| compound | method | remark | result |
|---|---|---|---|
| a-Bi0.69Si0.16Nb0.15O1.73 | r2SCAN+rVV10 | a learned potential made the glass; this method failed its lab check; its conductivities tend to be low | 600 K thermal conductivity by the Allen-Feldman (AF) method 0.577 W/(m·K) |
| amorphous B45N45C10 at 1.925 g/cm³ | r2SCAN+rVV10 | a learned potential made the glass; this method failed its lab check; its conductivities tend to be low | 100 K thermal conductivity by the Allen-Feldman (AF) method 0.373 W/(m·K); 150 K thermal conductivity by the Allen-Feldman (AF) method 0.626 W/(m·K); 200 K thermal conductivity by the Allen-Feldman (AF) method 0.881 W/(m·K); 250 K thermal conductivity by the Allen-Feldman (AF) method 1.12 W/(m·K); 400 K thermal conductivity by the Allen-Feldman (AF) method 1.64 W/(m·K); 500 K thermal conductivity by the Allen-Feldman (AF) method 1.86 W/(m·K) |
| amorphous Hf42Ti31Al15Zr12 oxide | r2SCAN+rVV10 | a learned potential made the glass; this method failed its lab check; its conductivities tend to be low | 100 K thermal conductivity by the Allen-Feldman (AF) method 0.410 W/(m·K); 150 K thermal conductivity by the Allen-Feldman (AF) method 0.599 W/(m·K); 200 K thermal conductivity by the Allen-Feldman (AF) method 0.744 W/(m·K); 250 K thermal conductivity by the Allen-Feldman (AF) method 0.852 W/(m·K); 400 K thermal conductivity by the Allen-Feldman (AF) method 1.03 W/(m·K); 500 K thermal conductivity by the Allen-Feldman (AF) method 1.09 W/(m·K) |
| a-Zr0.57Ba0.33Ti0.1O1.67 | r2SCAN+rVV10 | a learned potential made the glass; this method failed its lab check; its conductivities tend to be low | 100 K thermal conductivity by the Allen-Feldman (AF) method 0.360 W/(m·K); 150 K thermal conductivity by the Allen-Feldman (AF) method 0.481 W/(m·K); 200 K thermal conductivity by the Allen-Feldman (AF) method 0.568 W/(m·K); 250 K thermal conductivity by the Allen-Feldman (AF) method 0.628 W/(m·K); 400 K thermal conductivity by the Allen-Feldman (AF) method 0.722 W/(m·K); 500 K thermal conductivity by the Allen-Feldman (AF) method 0.751 W/(m·K) |
| a-Si0.94Mg0.06O1.94 | r2SCAN+rVV10 | a learned potential made the glass; this method failed its lab check; its conductivities tend to be low | 600 K thermal conductivity by the Allen-Feldman (AF) method 1.10 W/(m·K) |
| a-Al0.65La0.25Sr0.1O1.45 | r2SCAN+rVV10 | a learned potential made the glass; this method failed its lab check; its conductivities tend to be low | 600 K thermal conductivity by the Allen-Feldman (AF) method 1.00 W/(m·K) |
| a-Ga19Ge38Se43 | r2SCAN+rVV10 | a learned potential made the glass; this method failed its lab check; its conductivities tend to be low | 100 K thermal conductivity by the Allen-Feldman (AF) method 0.206 W/(m·K); 150 K thermal conductivity by the Allen-Feldman (AF) method 0.225 W/(m·K); 200 K thermal conductivity by the Allen-Feldman (AF) method 0.233 W/(m·K); 250 K thermal conductivity by the Allen-Feldman (AF) method 0.237 W/(m·K); 400 K thermal conductivity by the Allen-Feldman (AF) method 0.242 W/(m·K); 500 K thermal conductivity by the Allen-Feldman (AF) method 0.243 W/(m·K) |
| a-In0.87Ge0.13O1.565 | r2SCAN+rVV10 | a learned potential made the glass; this method failed its lab check; its conductivities tend to be low | 600 K thermal conductivity by the Allen-Feldman (AF) method 0.847 W/(m·K) |
| a-S62Sb5Si23Te10 | r2SCAN+rVV10 | a learned potential made the glass; this method failed its lab check; its conductivities tend to be low | 100 K thermal conductivity by the Allen-Feldman (AF) method 0.135 W/(m·K); 150 K thermal conductivity by the Allen-Feldman (AF) method 0.150 W/(m·K); 200 K thermal conductivity by the Allen-Feldman (AF) method 0.159 W/(m·K); 250 K thermal conductivity by the Allen-Feldman (AF) method 0.164 W/(m·K); 400 K thermal conductivity by the Allen-Feldman (AF) method 0.172 W/(m·K); 500 K thermal conductivity by the Allen-Feldman (AF) method 0.174 W/(m·K) |
| a-Si0.79P0.21O2.105 | r2SCAN+rVV10 | a learned potential made the glass; this method failed its lab check; its conductivities tend to be low | 100 K thermal conductivity by the Allen-Feldman (AF) method 0.459 W/(m·K); 150 K thermal conductivity by the Allen-Feldman (AF) method 0.638 W/(m·K); 200 K thermal conductivity by the Allen-Feldman (AF) method 0.762 W/(m·K); 250 K thermal conductivity by the Allen-Feldman (AF) method 0.852 W/(m·K); 400 K thermal conductivity by the Allen-Feldman (AF) method 1.01 W/(m·K); 500 K thermal conductivity by the Allen-Feldman (AF) method 1.07 W/(m·K) |
| a-Pb0.5Bi0.3Te0.2O1.35 | r2SCAN+rVV10 | a learned potential made the glass; this method failed its lab check; its conductivities tend to be low | 100 K thermal conductivity by the Allen-Feldman (AF) method 0.207 W/(m·K); 150 K thermal conductivity by the Allen-Feldman (AF) method 0.261 W/(m·K); 200 K thermal conductivity by the Allen-Feldman (AF) method 0.299 W/(m·K); 250 K thermal conductivity by the Allen-Feldman (AF) method 0.324 W/(m·K); 400 K thermal conductivity by the Allen-Feldman (AF) method 0.361 W/(m·K); 500 K thermal conductivity by the Allen-Feldman (AF) method 0.372 W/(m·K) |
| a-Ta0.8Ti0.2O2.4 | r2SCAN+rVV10 | a learned potential made the glass; this method failed its lab check; its conductivities tend to be low | 100 K thermal conductivity by the Allen-Feldman (AF) method 0.352 W/(m·K); 150 K thermal conductivity by the Allen-Feldman (AF) method 0.478 W/(m·K); 200 K thermal conductivity by the Allen-Feldman (AF) method 0.569 W/(m·K); 250 K thermal conductivity by the Allen-Feldman (AF) method 0.637 W/(m·K); 400 K thermal conductivity by the Allen-Feldman (AF) method 0.755 W/(m·K); 500 K thermal conductivity by the Allen-Feldman (AF) method 0.795 W/(m·K) |